C3OZr4 (Cmmm) by PET-OMAD-S (machine-learned potential) (remark: without LO-TO splitting) → top zone-centre optical mode 635 1/cm
TiNbC2 (R3m) by RPA@r2SCAN → ΔHf -0.58 eV per atom
Cu7Pd (Fm-3m) by MACE-MPA-0 (machine-learned potential) → mean atomic volume 12.5 Å³/atom
As2In3N (P3m1) by PET-MAD-S 1.6 (machine-learned potential) (remark: without LO-TO splitting) → top zone-centre optical mode 509 1/cm
Sb4Se3 (Pnma), at 1 GPa by rVV10 → softest optical mode frequency at q = 0 (negative if unstable) 20.24 1/cm
Pt2NiAl (P4/mmm) by r2SCAN+rVV10 → mean atomic volume 13.4 Å³/atom
InN2Sc (C2/m) by PBEsol → ΔHf -0.94 eV per atom
Al2As3Ga5P4 (R3m) by rev-vdW-DF2 → conduction-band effective mass 0.09 m_e
CaAu2GeS4 (I222) by TASK → theoretical minimum vertical band gap 2.464 eV
AuSb (P63/mmc) by vdW-DF2 → ΔHf 0.13 eV per atom
Se2Si (P3_221) by HSE06 → theoretical energy band gap 2.58 eV; vs measured: Se2Si (phase not stated): band gap = 2.4 eV
HgPbSe2 (R3m) by TASK → conduction-band effective mass 0.22 m_e
C6MoSi4Zr (Pmm2) by PBEsol → mean atomic volume 11.6 Å³/atom
CdPb4STe4 (R-3m), under uniaxial strain of +1% in the [1-100] direction by LDA → theoretical minimum vertical band gap 0.496 eV
L12 InPt3 (Pm-3m), (111)-plane biaxial strain: +1.6% by PBEsol → softest optical mode frequency at q = 0 (negative if unstable) 93.64 1/cm
As6In7P (R3m), under uniaxial strain of -1% in the [11-20] direction by LDA → theoretical energy band gap 0.00 eV